amorphous phase of InGaZnO₄ (270 K/ps quench), O atom (bonded to 2 In and 2 Zn; 2.57 Å from the defect) at an O vacancy (charge 0; the missing O was bonded to 1 In, 2 Ga and 1 Zn; nearest metals Ga at 1.5 Å, Zn at 1.7 Å, Ga at 2.4 Å, In at 2.5 Å and In at 3.5 Å) by LAK on r²SCAN geometries (remark: such values missed their lab check; a learned potential made the glass) => C_Q(¹⁷O) -1.69 MHz